Simulation summary

* W4Te3S5, sheet: SCAN (remark: doubtful) work function Φ 5.20 eV
* GeSc₂Se₂Te₂, two-dimensional (2D) nanosheet, both in-plane lattice constants changed by -0.5%: DFT (r2SCAN) (remark: doubtful) work function Φ 5.19 eV
* S₈SnV₃, two-dimensional (2D) nanosheet: DFT (PBEsol) work function Φ 5.67 eV
* Se₂V, two-dimensional (2D) nanosheet, uniaxial Δa/a0 = -0.5%, with a the shortest lattice vector: optB88-vdW (remark: not the ground state) work function Φ 5.21 eV
* HfSe₆TaZr, two-dimensional (2D) nanosheet, both in-plane lattice constants changed by +1.5%: DFT (PBEsol) work function Φ 4.99 eV
* C, two-dimensional (2D) nanosheet, both in-plane lattice constants changed by +1%: DFT (r2SCAN) work function Φ 4.35 eV
* TaNbS4, sheet: DFT (PBE) work function Φ 6.00 eV
* In₂S₄Zn, two-dimensional (2D) nanosheet, uniaxial Δa/a0 = -1.5%, with a the shortest lattice vector: DFT-LDA (remark: doubtful) work function Φ 6.71 eV
* ClNbPPb, two-dimensional (2D) nanosheet: DFT (PBE) (remark: doubtful) work function Φ 3.94 eV
* ZrSeTe, sheet, -2% biaxial strain in its plane: PW91 (remark: doubtful) work function Φ 5.03 eV
* HfVS4, sheet, +1.6% uniaxial strain in its plane, at right angles to a shortest lattice vector: r²SCAN+rVV10 work function Φ 6.25 eV
* GeHgTe₂, two-dimensional (2D) nanosheet: r²SCAN+rVV10 (remark: doubtful) work function Φ 5.15 eV